Simulation summary

c-boron nitride, complex of a vacant B site and substitutional C on the B site (Va_B–C_B), charge -2, atom: N with 1 C at 1.39 Å and 2 B at 1.51 Å, 1.4 Å from the defect / PBEsol ΔSCF on r2SCAN geometries (remark: such values missed their lab check) / ΔBE(N 1s) vs. defect-free bulk: -2.12 eV
(0001) surface of β-Si3N4 with NH2 and NH coverages of 6.0 and 6.0 nm⁻², N atom (in C2H10HfN3; bonded to 2 C and Hf; accepting an H bond from N) of the adsorbed product of the step N-Hf(NH2)(NMe2)2* + NH3 → N-Hf(NH2)2(NMe2)* + HNMe2 (earlier: Hf(NMe2)4 binds at N-H and loses NMe2 as HNMe2, then NH3 replaces the grafted group's NMe2 with NH2, releasing HNMe2), coverage 0.67 per nm² / r2SCAN ΔSCF on r2SCAN+rVV10 geometries (remark: not checked against measurements; the product may have lower forms) / N 1s CLS vs. the N site with one Hf and 2 C as bonded neighbours in gas-phase TDMAHf: -1.72 eV / ΔBE_initial(N 1s) relative to N bound to 2 C and Hf in gas-phase TDMAHf: -0.92 eV / core-hole screening contribution to the N 1s core-level shift with respect to N bound to 2 C and Hf in gas-phase TDMAH: -0.80 eV
Mo(110), with half a layer of O in threefold hollows (2×1), N atom (in C9H17HfN2; bonded to 2 C and Hf) of reacted HfCp(NMe2)3 (split into C9H17HfN2 (on Mo and O) and C2H6N (on Mo)), coverage 0.89 per nm² / r2SCAN ΔSCF on r2SCAN+rVV10 geometries (remark: not checked against measurements; other products may be lower; the hole is probably overscreened in this small cell) / N 1s core-level shift (CLS) referenced to N with 2 C and one Hf as bonded neighbors in the free CpHf(NMe2)3 molecule, corrected by adding the work function of the adsorbate-free surface: 0.04 eV / final-state (screening) part of the N 1s shift (relative to N bonded to 2 C and Hf in gaseous HfCp(NMe2)3, after adding the adsorbate-free surface's work function): -1.58 eV
zinc(II) oxide (ZnO), complex of substitutional S on the O site and substitutional N on the O site (S_O–N_O), charge -1, atom: N with 4 Zn at 1.90 to 1.91 Å, part of the defect / r2SCAN ΔSCF (remark: such values missed their lab check) / ΔEB(N 1s) relative to N_O (q = -1): 0.00 eV / initial-state contribution to the N 1s core-level shift relative to substitutional N on the O site in charge state -1: 0.00 eV / final-state screening term in ΔEB(N 1s) relative to N_O(q = -1): 0.00 eV
0.25 ML O(fcc)/Ir(111)-(2×2), N atom (bonded to 2 C and Si; one of 3 alike) of intact adsorbed SiH(NMe2)3, coverage 0.98 per nm² / r2SCAN ΔSCF on r2SCAN+rVV10 geometries (remark: not checked against measurements; at best metastable, as a reacted form is lower) / shift in nitrogen 1s binding energy from that of nitrogen bonded to 2 C and Si in tris(dimethylamino)silane vapour, on adding the work function of the surface without the adsorbate: 0.47 eV / initial-state part of the N 1s shift (relative to N bonded to 2 C and Si in gaseous SiH(NMe2)3, after adding the adsorbate-free surface's work function): 2.24 eV / final-state (screening) part of the N 1s shift (relative to N bonded to 2 C and Si in gaseous SiH(NMe2)3, after adding the adsorbate-free surface's work function): -1.77 eV
clean Ru(0001), N atom (bonded to N) of intact adsorbed N2, coverage 0.99 per nm² / RPBE ΔSCF on r2SCAN+rVV10 geometries (remark: not checked against measurements) / change in N 1s binding energy from that of N bonded to N in N2 vapour, after adding the surface's pre-adsorption work function: -6.27 eV
hydroxylated α-Al2O3(0001), with 15.3 bridging OH per nm², N atom (in C3H8HfN; bonded to 2 C and Hf) of the adsorbed product of the step O-H* + (O)2Hf(NEtMe)2* → (O)3Hf(NEtMe)* + HNEtMe (earlier: Hf(NEtMe)4 binds at O-H and loses NEtMe as HNEtMe, then the grafted group loses NEtMe as HNEtMe to another O-H), coverage 0.73 per nm² / HSE06 ΔSCF on r2SCAN+rVV10 geometries (remark: not checked against measurements; the product may have lower forms) / binding-energy offset of the N 1s photoemission line from that of N bonded to one Hf and 2 C in Hf(NMeEt)4 gas: -1.12 eV
bare Si(100) in the p(2×2) buckled-dimer reconstruction, N atom (bonded to 2 H and C, and to Si of the surface) of intact adsorbed aniline, coverage 0.85 per nm² / r2SCAN ΔSCF on r2SCAN+rVV10 geometries (remark: not checked against measurements) / N 1s binding energy shift relative to N bonded to 2 H and C in gas-phase aniline: 1.29 eV / initial-state part of the N 1s shift (relative to N bonded to 2 H and C in gaseous aniline): 3.57 eV / final-state (screening) part of the N 1s shift (relative to N bonded to 2 H and C in gaseous aniline): -2.28 eV